First-principles data

r²SCAN run on RhBa in P6₃/mmc, no. 194 finished: density = 6.65 g/cm³, energy above competing phases = 13 meV/atom, cohesive energy = 3.94 eV/atom, states at Fermi level = 0.60 per eV per atom
r2SCAN+rVV10 run on Sr3NTe in Pm-3m finished: density = 4.86 g/cm³, cohesive energy = 3.74 eV/atom, states at Fermi level = 0.363 per eV per atom
rev-vdW-DF2 run on CuK₂Cl₃ in Cmcm, no. 63 finished: density = 2.76 g/cm³, energy above competing phases = 25 meV/atom
r2SCAN+rVV10 run on NiBeF₆ in P2₁/c, no. 14 finished: density = 3.71 g/cm³, energy above competing phases = 7 meV/atom, cohesive energy = 4.09 eV/atom
r²SCAN run on NiLaSb₂ in P4/nmm, no. 129 finished: density = 7.43 g/cm³, energy above competing phases = 43 meV/atom, cohesive energy = 4.27 eV/atom, states at Fermi level = 0.66 per eV per atom
r2SCAN+rVV10 run on V2BC in Cmcm finished: density = 5.72 g/cm³, energy above competing phases = 42 meV/atom, cohesive energy = 6.71 eV/atom, states at Fermi level = 0.49 per eV per atom
r²SCAN run on Sn₂Ta in Fddd, no. 70 finished: density = 10.36 g/cm³, energy above competing phases = 47 meV/atom, cohesive energy = 4.82 eV/atom, states at Fermi level = 0.51 per eV per atom
r²SCAN run on AlRu₂Sr₂ in Cmce, no. 64 finished: density = 5.72 g/cm³, cohesive energy = 4.00 eV/atom, states at Fermi level = 0.591 per eV per atom
r²SCAN run on K2NiF4-type ZnRb₂F₄ finished: density = 4.44 g/cm³, energy above competing phases = -12 meV/atom, cohesive energy = 3.78 eV/atom
r²SCAN run on Al₂Ba₃Ge₂ in Immm, no. 71 finished: density = 4.51 g/cm³, energy above competing phases = -25 meV/atom, cohesive energy = 3.59 eV/atom, states at Fermi level = 0.37 per eV per atom
r²SCAN run on CsTlF2 in P21/m finished: density = 6.25 g/cm³, energy above competing phases = 30 meV/atom, cohesive energy = 3.47 eV/atom
LDA run on Y2Be2SiO7 in P21 finished: density = 4.53 g/cm³; vs experimental value: Y2Be2SiO7 (P-421m): density 4280 kg/m³
r2SCAN+rVV10 run on Al₂SrH₂ in P3̄m1, no. 164 finished: density = 2.86 g/cm³, energy above competing phases = 29 meV/atom, cohesive energy = 3.20 eV/atom, states at Fermi level = 0.05 per eV per atom
r2SCAN+rVV10 run on Ca₂AgKBr₆ in Cmc2₁, no. 36 finished: density = 3.88 g/cm³, energy above competing phases = 21 meV/atom, cohesive energy = 3.60 eV/atom
r²SCAN run on PdSc₂Si in Pmmn, no. 59 finished: density = 5.01 g/cm³, energy above competing phases = 33 meV/atom, cohesive energy = 5.07 eV/atom, states at Fermi level = 0.46 per eV per atom
r²SCAN run on Pt7TeO16 in C2/m finished: density = 10.87 g/cm³, energy above competing phases = 54 meV/atom, cohesive energy = 4.24 eV/atom, states at Fermi level = 0.21 per eV per atom
r²SCAN run on W₂BiKO₈ in C2/c, no. 15 finished: density = 7.46 g/cm³, energy above competing phases = -13 meV/atom, cohesive energy = 5.67 eV/atom; vs experimental value: density 7.51 g/cm³ (single crystal, calculated from the unit cell, X-ray density)
r2SCAN+D4 run on CdCl₂ in C2/m, no. 12 finished: density = 4.08 g/cm³, energy above competing phases = 11 meV/atom; vs experimental value: CdCl2 (hexagonal, R-3m): density 4.047 g/cm³ (298 K)
r2SCAN+rVV10 run on BiLuO₄ in P4/nbm, no. 125 finished: density = 9.93 g/cm³, energy above competing phases = -34 meV/atom, cohesive energy = 5.35 eV/atom
GGA-PBE run on IrB in P6₃/mmc, no. 194 finished: density = 15.96 g/cm³, energy above competing phases = 23 meV/atom, cohesive energy = 6.99 eV/atom, states at Fermi level = 0.14 per eV per atom
r²SCAN run on BaHI in P4/nmm finished: density = 5.01 g/cm³, energy above competing phases = -45 meV/atom, cohesive energy = 3.32 eV/atom; vs experimental value: density 4.8 g/cm³ (PbClF type, 298 K)
r²SCAN run on Nb₅Ge₃B in P6₃/mcm, no. 193 finished: density = 8.33 g/cm³, energy above competing phases = -9 meV/atom, cohesive energy = 6.19 eV/atom, states at Fermi level = 0.49 per eV per atom
r²SCAN run on Ti₂CBi₂ in R3̄m, no. 166 finished: density = 8.50 g/cm³, energy above competing phases = 2 meV/atom, cohesive energy = 4.85 eV/atom, states at Fermi level = 0.48 per eV per atom
r²SCAN run on Hg₂Ta₄C₃ in P3̄m1, no. 164 finished: density = 15.09 g/cm³, cohesive energy = 6.64 eV/atom, states at Fermi level = 0.308 per eV per atom